Cl2 Mn1 N2 (C2/m); r²SCAN+rVV10 shifted to the HSE06 gap; long-wavelength refractive index 1.64; electronic part of the relative permittivity (εel) 2.70; optical constant n at 589 nm 1.66; long-wavelength Δn 0.081; refractive-index anisotropy at 589 nm 0.083; Abbe coefficient 49
As1 Sr1 (Pbca); r²SCAN+rVV10; Bader volume averaged over Sr sites 21.1 Å3; Bader volume averaged over As sites 39.1 Å3
SrMgSi (P63/mmc); r²SCAN with spin–orbit coupling; VB spin splitting 0.00 meV; linear-in-k valence-band spin-splitting parameter 0.00 eV Å; conduction-electron spin splitting 0.00 meV; conduction band spin splitting parameter αc 0.00 eV Å
Ag1 Al2 Ga1 Sr1 (Imm2); r2SCAN; absorptive part ε2 of the interband dielectric function averaged from 800 to 2500 nm 19